DFT-LDA gives a 2D form of VPBr in No. 186 (2 layers) a magnetic moment of 0.07 μB/atom. AM05 gives the Mn-Co-Pd-Ni compound MnCoPdNi in No. 25 a magnetic moment of 1.53 μB/atom. DFT (PBEsol) gives FeCo2Pt in Pmmm a magnetic moment of 1.56 μB/atom. DFT (PBEsol) gives a (110)-oriented surface of FeNiB (iron nickel boride) in No. 69 (7.1 Å film) a magnetic moment of 0.73 μB/atom. DFT (PBE) predicts that the Fe-Co compound Fe2Co in No. 67 has a magnetic moment of 2.22 μB/atom. DFT (PBEsol) gives a (11-20)-oriented surface of Co-Pd compound CoPd in No. 166 (8.0 Å film) a magnetic moment of 1.16 μB/atom. DFT (PBE) predicts that a (11-20)-oriented surface of Fe-Pt-Ni compound FePtNi in No. 156 (4.0 Å film) has a magnetic moment of 1.38 μB/atom. DFT (PBEsol) predicts that a (100)-oriented surface of Ru-Co compound RuCo5 in No. 12 (12.2 Å film) (remark: doubtful) has a magnetic moment of 1.39 μB/atom. DFT-LDA predicts that the Nb2CrCN2 (010) surface in No. 44 (6.5 Å film) has a magnetic moment of 0.38 μB/atom. DFT-LDA predicts that NaMnP (sodium manganese phosphide) in No. 129 has a magnetic moment of 0.51 μB/atom. rev-vdW-DF2 gives a 2D form of CrBr3 (chromium bromide) in No. 148 (1 layer) a magnetic moment of 0.75 μB/atom. PW91 gives B2 FeCo in No. 221 a magnetic moment of 2.25 μB/atom. In experiments on it, the saturation moment per atom is 2.35 μB (CsCl type (B2), atomically ordered).